DFT results

formula & symmetry & system & theory & remark & result \\
\hline
AlCuCoHf & Pmm2 & - & DFT-HSE06 & - & calculated band gap 0.00 eV \\
Zr$_3$HfO$_8$ & Pm & - & DFT-r2SCAN & - & static permittivity 27.5 \\
Cl6IrKRb2 & I4/m, tetragonal & - & DFT-HSE06 & without LO-TO splitting & top optical phonon 333 cm-1 \\
ZrAu$_2$Cs$_2$S$_3$Se & P1 & - & AM05 & - & energy of formation -0.94 eV/atom \\
AlScZnSe$_3$Te & P1 & - & DFT (LDA) & - & volume 25.6 Å³/atom \\
Pt$_2$WSSe$_5$ & P3m1 & - & rVV10 & - & density of states within about 0.2 eV of the Fermi level 0.194 states/eV per atom; shear modulus (Hill average) 26.27 GPa; Young's modulus (Hill average) 66.25 GPa; elastic constant C11 137.2 GPa; elastic constant C12 41.18 GPa; elastic constant C13 27.87 GPa \\
MgCd$_5$S$_4$Se$_2$ & Pmm2 & - & DFT-r2SCAN & without LO-TO splitting & top optical phonon 330 cm-1 \\
RbCa2Cl5 & Immm & - & DFT-PBEsol & - & static permittivity 8.8 \\
NiCoNbSi$_2$ & I$\bar{4}$m2 & - & DFT-HSE06 & - & density of states within about 0.2 eV of the Fermi level 0.229 states/eV per atom; spin polarisation near the Fermi level -38.77 %; largest spin moment on one atom 1.478 μB \\
Zn3PtGa4 & P4/mmm & - & PET-OMat-S (machine-learned potential) & - & volume 16.6 Å³/atom \\
PtPd$_5$Zr$_2$Sc$_4$ & C2/m & - & DFT-r2SCAN & - & mean distance from Pt to its 9 nearest neighbours 2.949 Å; mean distance from Pd to its 9 nearest neighbours 2.866 Å \\
AlInZnS$_4$ & I$\bar{4}$ & - & PET-OMAD-S (machine-learned potential) & - & elastic constant C44 33.20 GPa; Poisson's ratio (Hill average) 0.250; longitudinal speed of sound in a polycrystal 4.530 km/s; transverse speed of sound in a polycrystal 2.614 km/s; elastic Debye temperature 309.8 K \\
CoPtO$_2$ delafossite & - & at 10 gigapascals & vdW-DF3-opt2 & - & volume 9.9 Å³/atom \\
Nb$_2$Ti$_2$C$_3$N & Cmmm & - & DFT-PBEsol & - & density of states within about 0.2 eV of the Fermi level 0.326 states/eV per atom; shear modulus (Hill average) 205.2 GPa; Young's modulus (Hill average) 500.9 GPa; Poisson's ratio (Hill average) 0.221; longitudinal speed of sound in a polycrystal 9.285 km/s; transverse speed of sound in a polycrystal 5.558 km/s \\
Mo$_4$S$_3$SeTe$_4$ & P3m1 & (0001)-plane biaxial strain: +0.8% & r2SCAN+rVV10 & - & strain normal to the (0001) plane -0.393 % \\
In$_5$PSb$_4$ & R3m & (0001)-plane biaxial strain: -3% & BLYP & - & density of states within about 0.2 eV of the Fermi level 0.062 states/eV per atom; energy relative to the unstrained cell 16.34 meV/atom; mean in-plane stress, positive in tension -2.437 GPa \\
Li$_4$S$_3$OH$_4$ & Pm & - & DFT-PBEsol & - & mean electronic relative permittivity 3.272; long-wavelength refractive index (mean over directions) 1.809 \\
Hf$_3$S$_2$SeTe$_3$ & R3 & (0001)-plane biaxial strain: -3% & r2SCAN+D3(BJ) & without LO-TO splitting & top optical phonon 298 cm-1 \\
Co4AlIn2Ge & Pmmm & - & DFT-r2SCAN & - & energy of formation 0.05 eV/atom \\
Mg4SnSSe4 & R3m & - & PET-MAD-S 1.6 (machine-learned potential) & - & elastic constant C44 43.90 GPa; Poisson's ratio (Hill average) 0.232; longitudinal speed of sound in a polycrystal 5.221 km/s; transverse speed of sound in a polycrystal 3.086 km/s; elastic Debye temperature 366.8 K \\
V4Mn5Os & Cmmm & - & DFT-r2SCAN & doubtful & net moment 0.89 μB/atom \\
Pt$_8$Co & I4/mmm & (001)-plane biaxial strain: +1.5% & DFT-r2SCAN & - & strain normal to the (001) plane -1.956 % \\
Rh$_2$MoW & P4/mmm & - & PET-OMat-S (machine-learned potential) & - & lowest optical phonon at the zone centre (negative if imaginary) 122.1 cm⁻¹ \\
Ga$_4$NP$_2$As & P$\bar{4}$m2 & - & DFT (LDA) & - & volume 17.8 Å³/atom \\